First-principles data

## VAlB$_{4}$ in Immm, orthorhombic
r2SCAN results
B$_{0}$: 220 GPa

## Ti2NbPd in P4/mmm
r2SCAN results
enthalpy of formation: -0.3 eV atom⁻¹

## MnCu$_{2}$Au$_{2}$ in C2/m, monoclinic
r2SCAN results
distance between the nearest copper and gold atoms: 2.67 Å
distance between the nearest manganese and gold atoms: 2.69 Å

## SrMnP2O7 in P21/c
r2SCAN+U results
shear modulus: 37.2 GPa
elastic modulus: 94.3 GPa
Poisson's ratio (μ): 0.27
D$_{calc}$: 3.62 g cm⁻³
bulk modulus −V(∂P/∂V): 66.2 GPa
universal anisotropy factor A$_{U}$: 0.25

## BaMgPt2Sn in I-4m2
r2SCAN results
energy width ΔE of the hyperbolic window: 0.00 eV
mean ε2 over 800–2500 nm (interband only, no Drude term): 31

## Mg$_{3}$Rh$_{5}$B$_{2}$ in P4/mbm, tetragonal
r2SCAN results
g(E$_{F}$): 0.29 per eV per atom

## La$_{3}$Rh$_{2}$Pd$_{2}$Ge$_{4}$ in Immm, orthorhombic
r2SCAN results
4d orbital population per Pd atom (occupied states): 9.2
centre of gravity of the occupied Pd 4d states with respect to the Fermi energy: -3.54 eV
4s orbital population per Ge atom (occupied states): 1.4
centre of gravity of the occupied Ge 4s states with respect to the Fermi energy: -8.90 eV
4p orbital population per Ge atom (occupied states): 2.8
centre of gravity of the occupied Ge 4p states with respect to the Fermi energy: -2.89 eV

## Mg$_{2}$Pd$_{21}$P$_{6}$ in Fm$\bar{3}$m, cubic
r2SCAN results
4d orbital population per Pd atom (occupied states): 9.2
centre of gravity of the occupied Pd 4d states with respect to the Fermi energy: -3.19 eV
3p orbital population per P atom (occupied states): 3.5
centre of gravity of the occupied P 3p states with respect to the Fermi energy: -5.59 eV

## RbGd(SO$_{4}$)$_{2}$ in P2/c, monoclinic
r2SCAN results
paramagnetic Curie–Weiss temperature: -0.029 K

## Hf2ZrNi4Bi4 in I-42m
r2SCAN results
average net Bader charge per Hf atom: 1.56 e
average net Bader charge per Zr atom: 1.52 e
average net Bader charge per Ni atom: -0.77 e
average net Bader charge per Bi atom: -0.39 e

## TiSnSe$_{2}$ in P$\bar{6}$m2, hexagonal
r2SCAN results
Ti atomic magnetic moment μ(Ti): 0.54 Bohr magnetons
Se atomic magnetic moment μ(Se): -0.03 Bohr magnetons

## HfNb$_{2}$In in Imm2, orthorhombic
r2SCAN results
enthalpy of formation: -0.1 eV atom⁻¹

## Ni$_{4}$GeSi in Pnma, orthorhombic
r2SCAN results
V$_{zz}$(Ge): 9.03 ×10²¹ V/m²
η of the EFG at Ge: 0.38
magnitude of the Ge quadrupole coupling constant: 42.8 MHz
highest Ge NQR frequency: 7.05 MHz
V$_{zz}$(Si): 0.94 ×10²¹ V/m²
η of the EFG at Si: 0.93

## SrMgSi$_{2}$O$_{6}$ in C2/c, monoclinic
r2SCAN results
CBM effective mass: 0.49 mₑ

## NbSeBr in R3m, rhombohedral
r2SCAN results
m$_{h}$* (ab plane): 5.5 mₑ
m$_{h}$* (∥ c): 19 mₑ

## La$_{5}$In$_{4}$Ge in P4/mmm, tetragonal
r2SCAN results
ε″ (interband, 3 eV): 11
ε″ (interband, 5 eV): 6.2

## Li$_{2}$Pd$_{2}$Cd$_{2}$InSn in P$\bar{4}$m2, tetragonal
r2SCAN results
g(E$_{F}$): 0.26 per eV per atom

## Sc$_{3}$Mg in Immm, orthorhombic
r2SCAN results
enthalpy of formation: 0.0 eV atom⁻¹

## AgSn in Cmcm
r2SCAN results
enthalpy of formation: 0.1 eV atom⁻¹

## TlCuPdCl$_{5}$ in C2/c, monoclinic
r2SCAN+U+rVV10 results
g(E$_{F}$): 0.18 per eV per atom

## Ca$_{4}$AuBi in P2$_{1}$/m, monoclinic
r2SCAN results
Fermi-level DOS projected onto Ca 3d orbitals (per eV per Ca atom): 0.28
Fermi-level DOS projected onto Au 5d orbitals (per eV per Au atom): 0.027
Fermi-level DOS projected onto Bi 6s orbitals (per eV per Bi atom): 0.013
Fermi-level DOS projected onto Bi 6p orbitals (per eV per Bi atom): 0.088

## Cs$_{2}$CuBr$_{2}$Cl$_{2}$ in Cmce, orthorhombic
r2SCAN+rVV10 results
m$_{h}$* (∥ c): 1.9 mₑ
m*$_{h}$,b: 1.9 mₑ
effective hole mass parallel to a: 28 mₑ

## NbPd$_{8}$ in I4/mmm, tetragonal
r2SCAN results
average Bader volume per Nb atom: 12.2 Å^3
average Bader volume per Pd atom: 15.4 Å^3

## K$_{3}$Sr$_{2}$TaO$_{6}$ in C2/m, monoclinic
HSE06 results
theoretical energy band gap: 5.2 eV